Calculated properties

At the r2SCAN level, NbCoNiB2 in I-4m2, #119 shows a reflectivity at 450 nm of 49 %, a reflectivity at 550 nm of 56 %, a reflectivity at 633 nm of 61 % and a reflectivity at 650 nm of 61 %.
At the r2SCAN level, Pd6GaTe in P4/mmm, #123 shows a reflectivity at 450 nm of 63 %, a reflectivity at 550 nm of 63 %, a reflectivity at 633 nm of 65 % and a reflectivity at 650 nm of 65 %.
At the r2SCAN level, Mg4Ga5 in C2/m, #12 shows a reflectivity at 450 nm of 79 %, a reflectivity at 550 nm of 76 %, a reflectivity at 633 nm of 74 % and a reflectivity at 650 nm of 74 %.
According to r2SCAN, SrTi2Ir2 in I4/mmm has a reflectivity at 450 nm of 44 %, a reflectivity at 550 nm of 44 %, a reflectivity at 633 nm of 46 % and a reflectivity at 650 nm of 46 %.
At the r2SCAN level, Ba3Pd2Ga4 in P-6m2, #187 shows a reflectivity at 450 nm of 38 %, a reflectivity at 550 nm of 49 %, a reflectivity at 633 nm of 56 % and a reflectivity at 650 nm of 58 %.
At the r2SCAN+rVV10 level, LaYBiTe in R3m shows a reflectivity at 450 nm of 36 %, a reflectivity at 550 nm of 33 %, a reflectivity at 633 nm of 29 % and a reflectivity at 650 nm of 28 %.
According to r2SCAN+rVV10, Au4Bi3Sb in Pm-3m has a reflectivity at 450 nm of 83 %, a reflectivity at 550 nm of 80 %, a reflectivity at 633 nm of 75 % and a reflectivity at 650 nm of 75 %.
At the r2SCAN+rVV10 level, ZrTaSe4 in C2/m, #12 shows a reflectivity at 450 nm of 26 %, a reflectivity at 550 nm of 38 %, a reflectivity at 633 nm of 43 % and a reflectivity at 650 nm of 42 %.